Crystal  Case  Method  Remark  Result
H-covered Ge(001)-2×1  neutral Sn atom on Ge's site, 1.28 nm² cell  rev-vdW-DF2//r2SCAN+rVV10  r2SCAN+rVV10 missed its lab check  segregation energy to the first (top) atomic layer from the 9th (negative = energetically favored) -0.09 eV; E<sub>seg</sub>(9→2), negative = favourable -0.10 eV; segregation energy from the ninth to the third atomic layer (between the dimer rows), negative if favourable -0.18 eV; energy change on moving the atom from the ninth to the third layer, beneath a dimer row 0.08 eV; energy of the atom in the fourth layer between the dimer rows relative to the ninth layer -0.11 eV; E(layer 4, under a dimer row) − E(layer 9) 0.10 eV
hydrogen-terminated Si(001)-2×1 surface  neutral Sn atom on Si's site, lateral cell size 2.36 nm²  RPBE//r2SCAN+rVV10  r2SCAN+rVV10 missed its lab check  segregation energy from the ninth atomic layer to the top atomic layer (negative if favourable) -0.21 eV; segregation energy from the ninth atomic layer to the second atomic layer (negative if favourable) -0.22 eV; segregation energy from the ninth atomic layer to the third atomic layer (between the dimer rows) (negative if favourable) -0.31 eV; segregation energy from the ninth atomic layer to the third atomic layer (under a dimer row) (negative if favourable) 0.05 eV; segregation energy from the ninth atomic layer to the fourth atomic layer (between the dimer rows) (negative if favourable) -0.23 eV; segregation energy from the ninth atomic layer to the fourth atomic layer (under a dimer row) (negative if favourable) 0.13 eV
H-covered Si(001)-2×1, strained by +1.5% in its plane  neutral Ge atom on Si's site, 2.44 nm² cell  HSE06-D3(BJ)//r2SCAN+rVV10  r2SCAN+rVV10 missed its lab check  segregation energy to the first (top) atomic layer from the 9th (negative = energetically favored) 0.09 eV; E<sub>seg</sub>(9→2), negative = favourable -0.02 eV; segregation energy from the ninth to the third atomic layer (between the dimer rows), negative if favourable -0.04 eV; energy change on moving the atom from the ninth to the third layer, beneath a dimer row 0.04 eV; energy of the atom in the fourth layer between the dimer rows relative to the ninth layer -0.04 eV; E(layer 4, under a dimer row) − E(layer 9) 0.04 eV
H-covered diamond(001)-2×1  neutral P atom on C's site, 1.01 nm² cell  HSE06-D3(BJ)//r2SCAN+rVV10  r2SCAN+rVV10 missed its lab check; a carrier lies partly on the slab's underside; includes a rearrangement of the surface; its electronic state is in doubt  segregation energy to the first (top) atomic layer from the 9th (negative = energetically favored) -3.20 eV; segregation energy from the ninth atomic layer to the top atomic layer, with that site's H gone to the gas as ½ H2 (negative if favourable) -4.87 eV
clean Si(001) 2×1  neutral Sb atom on Si's site, lateral cell area of 2.36 nm²  rev-vdW-DF2//r2SCAN+rVV10  r2SCAN+rVV10 missed its lab check  segregation energy to the first (top) atomic layer from the 9th (negative = energetically favored) -1.56 eV; E<sub>seg</sub>(9→2), negative = favourable -0.46 eV; segregation energy from the ninth to the third atomic layer (between the dimer rows), negative if favourable -0.34 eV; energy change on moving the atom from the ninth to the third layer, beneath a dimer row -0.16 eV; energy of the atom in the fourth layer between the dimer rows relative to the ninth layer -0.31 eV; E(layer 4, under a dimer row) − E(layer 9) -0.20 eV
H-covered Si(001)-2×1  neutral Te atom on Si's site, 2.36 nm² cell  HSE06-D3(BJ)//r2SCAN+rVV10  r2SCAN+rVV10 missed its lab check  segregation energy to the first (top) atomic layer from the 9th (negative = energetically favored) -0.92 eV; E<sub>seg</sub>(9→2), negative = favourable -0.39 eV; segregation energy from the ninth to the third atomic layer (between the dimer rows), negative if favourable 0.01 eV; energy of the atom in the fourth layer between the dimer rows relative to the ninth layer -0.05 eV; E<sub>seg</sub>, 9th → 6th layer (negative if favorable) 0.00 eV
clean Ge(001)-2×1  neutral In atom on Ge's site, 1.28 nm² cell  HSE06-D3(BJ)//r2SCAN+rVV10  r2SCAN+rVV10 missed its lab check  segregation energy to the first (top) atomic layer from the 9th (negative = energetically favored) -0.97 eV; E<sub>seg</sub>(9→2), negative = favourable -0.33 eV; segregation energy from the ninth to the third atomic layer (between the dimer rows), negative if favourable -0.39 eV; energy of the atom in the fourth layer between the dimer rows relative to the ninth layer -0.22 eV; E(layer 4, under a dimer row) − E(layer 9) -0.03 eV; E<sub>seg</sub>, 9th → 6th layer (negative if favorable) -0.05 eV
clean GaAs(001)-c(4×4)α  neutral In atom on Ga's site, 1.28 nm² cell  r2SCAN+rVV10  this method missed its lab check  segregation energy to the first (top) atomic layer from the 9th (negative = energetically favored) -0.19 eV; segregation energy from the ninth atomic layer to the third atomic layer (negative if favourable) -0.18 eV; segregation energy from the ninth atomic layer to the fifth atomic layer (negative if favourable) -0.02 eV; segregation energy from the ninth atomic layer to the seventh atomic layer (negative if favourable) -0.03 eV
clean Si(001)-2×1, strained by −3.0% in its plane  neutral C atom on Si's site, lateral cell size 2.22 nm²  r2SCAN+rVV10  this method missed its lab check  segregation energy from the ninth atomic layer to the top atomic layer (negative if favourable) -0.51 eV; segregation energy from the ninth atomic layer to the second atomic layer (negative if favourable) -0.19 eV; segregation energy from the ninth atomic layer to the third atomic layer (between the dimer rows) (negative if favourable) 0.32 eV; segregation energy from the ninth atomic layer to the fourth atomic layer (between the dimer rows) (negative if favourable) 0.27 eV; segregation energy from the ninth atomic layer to the fourth atomic layer (under a dimer row) (negative if favourable) -0.62 eV; segregation energy from the ninth atomic layer to the sixth atomic layer (negative if favourable) -0.06 eV
Cl-covered Si(001)-2×1  neutral In atom on Si's site, 2.36 nm² cell  RPBE//r2SCAN+rVV10  r2SCAN+rVV10 missed its lab check  segregation energy to the first (top) atomic layer from the 9th (negative = energetically favored) -0.61 eV; E<sub>seg</sub>(9→2), negative = favourable -0.19 eV; segregation energy from the ninth to the third atomic layer (between the dimer rows), negative if favourable -0.35 eV; energy change on moving the atom from the ninth to the third layer, beneath a dimer row 0.02 eV; energy of the atom in the fourth layer between the dimer rows relative to the ninth layer -0.28 eV; E(layer 4, under a dimer row) − E(layer 9) 0.14 eV
bare GaAs(001)-c(4×4)α  neutral Al atom on Ga's site, lateral cell area of 1.28 nm²  HSE06-D3(BJ)//r2SCAN+rVV10  r2SCAN+rVV10 missed its lab check  segregation energy to the first (top) atomic layer from the 9th (negative = energetically favored) 0.18 eV; segregation energy from the ninth atomic layer to the third atomic layer (negative if favourable) 0.01 eV; segregation energy from the ninth atomic layer to the fifth atomic layer (negative if favourable) 0.00 eV; segregation energy from the ninth atomic layer to the seventh atomic layer (negative if favourable) 0.00 eV
H-terminated Si(001)-(2×1) under −3.0% biaxial strain  neutral Pb atom on Si's site, lateral cell size 2.22 nm²  rev-vdW-DF2//r2SCAN+rVV10  r2SCAN+rVV10 missed its lab check  segregation energy from the ninth atomic layer to the top atomic layer (negative if favourable) -0.32 eV; segregation energy from the ninth atomic layer to the second atomic layer (negative if favourable) -0.30 eV; segregation energy from the ninth atomic layer to the third atomic layer (between the dimer rows) (negative if favourable) -0.26 eV; segregation energy from the ninth atomic layer to the third atomic layer (under a dimer row) (negative if favourable) -0.04 eV; segregation energy from the ninth atomic layer to the fourth atomic layer (between the dimer rows) (negative if favourable) -0.24 eV; segregation energy from the ninth atomic layer to the fourth atomic layer (under a dimer row) (negative if favourable) 0.16 eV
H-covered Si(001)-2×1, strained by −1.5% in its plane  neutral As atom on Si's site, 2.29 nm² cell  RPBE//r2SCAN+rVV10  r2SCAN+rVV10 missed its lab check  segregation energy to the first (top) atomic layer from the 9th (negative = energetically favored) 0.41 eV; E<sub>seg</sub>(9→2), negative = favourable 0.05 eV; segregation energy from the ninth to the third atomic layer (between the dimer rows), negative if favourable 0.15 eV; energy change on moving the atom from the ninth to the third layer, beneath a dimer row 0.00 eV; energy of the atom in the fourth layer between the dimer rows relative to the ninth layer 0.08 eV; E(layer 4, under a dimer row) − E(layer 9) 0.01 eV
H-covered Si(001)-2×1, strained by +3.0% in its plane  neutral P atom on Si's site, 2.51 nm² cell  r2SCAN+rVV10  this method missed its lab check  segregation energy to the first (top) atomic layer from the 9th (negative = energetically favored) 0.00 eV; E<sub>seg</sub>(9→2), negative = favourable -0.10 eV; segregation energy from the ninth to the third atomic layer (between the dimer rows), negative if favourable 0.25 eV; energy change on moving the atom from the ninth to the third layer, beneath a dimer row -0.26 eV; energy of the atom in the fourth layer between the dimer rows relative to the ninth layer 0.13 eV; E(layer 4, under a dimer row) − E(layer 9) -0.17 eV
clean Ge(001) 2×1  neutral Ga atom on Ge's site, lateral cell area of 1.28 nm²  RPBE//r2SCAN+rVV10  r2SCAN+rVV10 missed its lab check; may include the trapping of the dopant's carrier  segregation energy to the first (top) atomic layer from the 9th (negative = energetically favored) -0.35 eV; E<sub>seg</sub>(9→2), negative = favourable 0.45 eV; segregation energy from the ninth to the third atomic layer (between the dimer rows), negative if favourable -0.11 eV; energy change on moving the atom from the ninth to the third layer, beneath a dimer row -0.02 eV; energy of the atom in the fourth layer between the dimer rows relative to the ninth layer -0.06 eV; E(layer 4, under a dimer row) − E(layer 9) 0.02 eV
H-terminated Si(001)-(2×1) under +3.0% in-plane strain  neutral Al atom on Si's site, lateral cell area of 2.51 nm²  rev-vdW-DF2//r2SCAN+rVV10  r2SCAN+rVV10 missed its lab check  segregation energy to the first (top) atomic layer from the 9th (negative = energetically favored) 0.12 eV; E<sub>seg</sub>(9→2), negative = favourable 0.02 eV; segregation energy from the ninth to the third atomic layer (between the dimer rows), negative if favourable -0.23 eV; energy change on moving the atom from the ninth to the third layer, beneath a dimer row 0.24 eV; energy of the atom in the fourth layer between the dimer rows relative to the ninth layer -0.12 eV; E(layer 4, under a dimer row) − E(layer 9) 0.17 eV